With GGA-PBEsol, we obtain for the neutral Zn_Mg defect (site 1 of 2) in Mg2O4SnZn (Pm, #6) (32-atom cell, μ_i = μ_i(pure element)) a formation energy of 2.4 eV.

With HSE, we obtain for the (11-20) surface of Ba2CaAu (R3m) (6.7 Å film) a density of states within about 0.2 eV of the Fermi level of 1.018 states/eV per atom.

With MACE-MPA-0 (machine-learned potential), we obtain for Mn3Te4Ti2 (Cm, #8) a shear modulus (Hill average) of 22.94 GPa, a Young's modulus (Hill average) of 58.14 GPa, a highest zone-centre vibration of the computed cell of 211.4 cm⁻¹, an energy of mixing from Ti5Te4 and Mn5Te4 in the I4/m structure of -27.95 meV/atom, a Poisson's ratio (Hill average) of 0.267 and a longitudinal speed of sound in a polycrystal of 3.325 km/s.

Calculations on InGaSb2 (C222) with OFR2 yield a density of states within about 0.4 eV of the Fermi level of 0.398 states/eV per atom.